{"formula": "NbMo2", "sg": "I4/mmm", "case": "(110) surface, 9.0 Å film", "xc": "HSE06", "work function [eV]": 4.44}
{"formula": "TaIr", "sg": "I41/amd, No. 141", "case": "(110) facet, 9.6 Å thick film", "xc": "HSE06", "work function [eV]": 3.72}
{"formula": "Ag4Cu", "sg": "P4/nmm, No. 129", "case": "(110) facet, 8.1 Å thick film", "xc": "HSE06", "work function [eV]": 4.08}
{"formula": "MnFe2Ni3", "sg": "P4/nmm, No. 129", "case": "(100) facet, 10.4 Å thick film", "xc": "r²SCAN", "work function [eV]": 4.46}
{"formula": "Ti6C5", "case": "(110) film, about 9 Å thick, with Nb for the outermost Ti", "xc": "HISS", "remark": "doubtful", "work function [eV]": 2.99}
{"formula": "Co4NiCu", "sg": "P3m1, No. 156", "case": "(11-20) facet, 6.1 Å thick film", "xc": "HSE06", "remark": "doubtful: the run may have ended in a false, metastable or unconverged electronic or spin state", "work function [eV]": 4.31}
{"formula": "Ti2VN3", "sg": "P21/m, No. 11", "case": "(010) facet, 4.4 Å thick film", "xc": "optB88-vdW", "work function [eV]": 3.53}
{"formula": "V3Te2", "sg": "I4/mmm, No. 139", "case": "nanosheet, 2L", "xc": "r2SCAN+D3(BJ)", "work function [eV]": 3.95}
{"formula": "Ti2Co", "case": "(001)-oriented film, ~10 Å slab cut parallel to {100} of the cubic parent structure, with V occupying the outermost Ti sites", "xc": "PBEsol", "remark": "doubtful", "work function [eV]": 3.77}
{"formula": "Hf3NbC2Si2", "sg": "P3m1", "case": "(11-20) surface, 6.4 Å film", "xc": "TM", "work function [eV]": 3.45}
{"formula": "MnAsS4", "sg": "C2/m, No. 12", "case": "nanosheet, 1 ML", "xc": "rVV10", "work function [eV]": 5.83}
{"formula": "epsilon-Ag3Sn", "case": "(100) facet, 7.2 Å thick film", "xc": "PBEsol", "work function [eV]": 4.52}
{"formula": "Pd2AgSn2", "sg": "P-3m1, No. 164", "case": "(10-10) facet, 11.8 Å thick film", "xc": "MS-B86bl", "work function [eV]": 4.39}
{"formula": "MgZr2Ti", "sg": "P4/mmm, No. 123", "case": "(110) facet, 8.5 Å thick film", "xc": "PBEsol", "work function [eV]": 3.73}
{"formula": "SrCa2Zn3", "sg": "P4/mmm, No. 123", "case": "(110) facet, 5.2 Å thick film", "xc": "PBEsol", "work function [eV]": 2.96}
{"formula": "PtAu3", "sg": "R-3m, No. 166", "case": "(11-20) facet, 4.3 Å thick film", "xc": "r2SCAN+SOC", "work function [eV]": 5.08}